Simulation summary

When a Zn atom (neighbours O at 1.87, 1.95 and 2.00 Å; nearest metal In at 3.02 Å; 2.02 Å from the defect) at an O vacancy (charge +1; the missing O was bonded to 2 In, 1 Ga and 1 Zn; nearest metals Ga at 1.7 Å, Zn at 2.0 Å, In at 2.5 Å, In at 2.9 Å and Ga at 3.2 Å) in low-density a-InGaZnO4 model with ρ = 5.53 g·cm⁻³ is calculated with DFT (r2SCAN) (remark: a learned potential made the glass; this form is never the stable one in HSE06), the local s spin magnetization inside the PAW sphere is 0.019 electrons, the p-projected spin density integrated over the atomic PAW sphere is 0.025 electrons and the local d spin magnetization in the PAW sphere is 0.012 electrons.